Simulation summary

SrMg₂Zn₉ (space group C2/m, no. 12), v_Zn⁰ (site 2 of 3), 36 atoms per supercell, pure elements as reference
functional: HSE06
remark: doubtful: it includes the strain energy of another functional's geometry
formation energy: 0.35 eV